Simulation summary

We ran r2SCAN on Cu at the bcc Mo Σ19(116)[1$\bar{1}$0] STGB (substitutional (Mo replaced), solute loading 3.27 atoms per nm²) and found that its shortest Cu-Mo contact is 2.54 angstrom, its Cu solute Bader net charge is -0.64 e and its segregation-induced normal expansion of the grain boundary, relative to the undecorated boundary is -0.31 angstrom.